DFT results

1. Nb2VWC3 (R3m), (11-20) surface, 7.7 Å film: optB88-vdW density of states within about 0.2 eV of the Fermi energy 0.538 states/eV per atom
2. CaPd3Au2(0001) slab (R-3m), 21.0 Å slab: r2SCAN density of states within about 0.2 eV of the Fermi energy 0.453 states/eV per atom
3. BaAuO2 (R-3m): optB86b-vdW density of states within about 0.2 eV of the Fermi energy 1.524 states/eV per atom, average vF 1.507 10⁵ m/s
4. Hf3Se2 (I4/mmm), sheet, layer count 2: r²SCAN+rVV10 density of states within about 0.2 eV of the Fermi energy 0.282 states/eV per atom
5. Pd6Au5Al(001) slab (Immm), 18.7 Å slab: HSE06 density of states within about 0.2 eV of the Fermi energy 0.204 states/eV per atom
6. Ir4CoAl5(110) slab (P4/mmm), 8.4 Å slab: PBEsol density of states within about 0.2 eV of the Fermi energy 0.496 states/eV per atom, spin polarization near the Fermi level -6.35 %
7. Au8Ag3Al2(010) slab (Cmmm), 22.4 Å slab: HSE12 density of states within about 0.2 eV of the Fermi energy 0.254 states/eV per atom
8. AuSn3Sb (P21/c), (010) surface, 8.9 Å film: r2SCAN density of states within about 0.2 eV of the Fermi energy 0.390 states/eV per atom
9. IrNi3B2, (100) film, ~11 Å slab cut parallel to {111} of the cubic parent structure, with Rh occupying the outermost Ir sites: EV93 density of states within about 0.2 eV of the Fermi energy 0.523 states/eV per atom
10. ScPd6Ga2(010) slab (C2/m), 6.7 Å slab: HSE06 density of states within about 0.2 eV of the Fermi energy 0.315 states/eV per atom
11. Co2Ni3 (I4/mmm): HSE06 (remark: doubtful: the cells may be in different spin or electronic states, so their differences needn't come from the stated change) density of states within about 0.2 eV of the Fermi energy 0.396 states/eV per atom, spin polarization near the Fermi level -48.22 %
12. V2Se3 (C2/m): r2SCAN density of states within about 0.2 eV of the Fermi energy 0.368 states/eV per atom